First-principles data

When Mn3FeO4 (I-42m, #121) (temperature: 300) is calculated with PET-OMat, anharmonic (SCPH), on a structure that the potential relaxed and DFT didn't, the minimum static SCPH frequency in the supercell at 300 K with a machine-learning interatomic potential is 36 cm^-1, the SCPH static frequency of the lowest cell-doubling phonon at 300 K with an MLIP is 68 cm^-1, the static frequency of the lowest-lying zone-centre optic mode, provided it is polar, at 300 K by SCPH with a machine-learning interatomic potential is 109 cm^-1, the degree of anharmonicity at 300 K with zero-point vibrations included (SCPH, ML potential) is 0.34, the MLIP-based SCPH lattice vibrational free energy at 300 K is 11.8 meV atom⁻¹ and the onset temperature of phonon stability (SCPH, ML potential) is 0.0 K. We ran PET-OMAD, anharmonic (SCPH), on a structure that the potential relaxed and DFT didn't on Ti4N3 (Cmmm, #65) (temperature: 300) and found that its minimum static SCPH frequency in the supercell at 300 K with a machine-learning interatomic potential is 91 cm^-1, its SCPH static frequency of the lowest cell-doubling phonon at 300 K with an MLIP is 110 cm^-1, its degree of anharmonicity at 300 K with zero-point vibrations included (SCPH, ML potential) is 0.16, its MLIP-based SCPH lattice vibrational free energy at 300 K is 55.5 meV atom⁻¹, its onset temperature of phonon stability (SCPH, ML potential) is 0.0 K and its degree of anharmonicity σ at 300 K from SCPH with a machine-learning interatomic potential, neglecting zero-point vibrations is 0.14. We ran PET-OMat, anharmonic (SCPH), on a structure that the potential relaxed and DFT didn't on MnFeO2 (I-42d, #122) (temperature: 300) and found that its minimum static SCPH frequency in the supercell at 300 K with a machine-learning interatomic potential is 25 cm^-1, its SCPH static frequency of the lowest cell-doubling phonon at 300 K with an MLIP is 51 cm^-1, its static frequency of the lowest-lying zone-centre optic mode, provided it is polar, at 300 K by SCPH with a machine-learning interatomic potential is 85 cm^-1, its degree of anharmonicity at 300 K with zero-point vibrations included (SCPH, ML potential) is 0.45, its MLIP-based SCPH lattice vibrational free energy at 300 K is 5.2 meV atom⁻¹ and its onset temperature of phonon stability (SCPH, ML potential) is 0.0 K.